Li4NbO5 (P-1) / r2SCAN / μ_0M: 0.00 T / energy by which FM order is favored over the best competing order: -1 meV per magnetic atom
Mo-Pd-Cu compound Mo2PdCu (#99) / r2SCAN / average volume per atom: 14.5 Å^3/atom
ruthenium vanadium oxide (RuVO4) (#9) / r2SCAN+U / calculated band gap: 0.00 eV
K14AgBiO20P4 (#1), (120) facet / r2SCAN / γ_surf: 0.31 J/m²
bismuth magnesium oxide (Bi2Mg4O9) (#165) / r2SCAN / compression modulus: 141 GPa
β-NaFeO2-type MgSiN2, (110) facet / r2SCAN (remark: may be polar) / γ_surf: 2.43 J/m²
AlBiSe2F4 (#4) / r2SCAN+rVV10 / formation energy per atom: -2.35 eV atom⁻¹
Ba2Sc2Se5 (Ima2) / r2SCAN / net magnetic moment μ: 0.00 Bohr magnetons per atom
Cs-Mg-In-Sn compound Cs3MgInSn3 (#6) / r2SCAN / net magnetic moment μ: 0.00 Bohr magnetons per atom
CaGe2Bi2 (#2) / r2SCAN / formation energy per atom: -0.32 eV atom⁻¹
MoMnBO4 (#62) / r2SCAN+U / average volume per atom: 10.5 Å^3/atom
chalcopyrite ZnGeSb2 (I-42d) / r2SCAN+rVV10 / density ρ: 5.64 g/cm³ / energy relative to the most stable decomposition products: 14 meV atom⁻¹ / cohesion energy: 2.85 eV atom⁻¹
zinc gold indium oxide (Zn2AuInO4) (#160), temperature: 300 / a constant relaxation time in r2SCAN with spin-orbit coupling / intrinsic (undoped) thermoelectric power at 300 K: 14 μV/K
Sr3VO6 (Cmc21), (111) surface / r2SCAN (remark: may be polar) / γ_surf: 0.64 J/m²
chromium niobium ruthenium selenide (CrNbRuSe6) (#7) / r2SCAN+rVV10 / average volume per atom: 20.6 Å^3/atom
molybdenum gallium carbide (Mo3GaC2) (#26) / r2SCAN / density ρ: 8.44 g/cm³ / energy relative to the most stable decomposition products: 122 meV atom⁻¹ / cohesion energy: 5.87 eV atom⁻¹ / density of states at the Fermi energy: 0.39 per eV per atom
manganese iron sulfide (Mn2FeS3) (#139), (105) facet / r2SCAN (remark: may be polar) / γ_surf: 0.87 J/m²
ZnAl2S4 (Cc) / r2SCAN / formation energy per atom: -1.10 eV atom⁻¹
BaGeIrO6 (#149) / r2SCAN / formation energy per atom: -1.70 eV atom⁻¹
platinum gallium silicide (PtGaSi2) (#63) / r2SCAN / average volume per atom: 19.2 Å^3/atom
calcium lanthanum gallium antimonide (Ca3LaGaSb4) (#11) / r2SCAN / average volume per atom: 31.0 Å^3/atom
Hf-Ti-Fe compound HfTiFe4 (#216) / r2SCAN / density ρ: 8.96 g/cm³ / energy relative to the most stable decomposition products: -3 meV atom⁻¹ / cohesion energy: 5.19 eV atom⁻¹ / density of states at the Fermi energy: 0.59 per eV per atom
RbPO3 (C2/c) / an optimally tuned hybrid with spin-orbit coupling / calculated band gap: 9.00 eV
silver zinc indium selenide (AgZn2InSe4) (#31) / HSE06 / calculated smallest valence-to-conduction band separation at the same k-point: 1.60 eV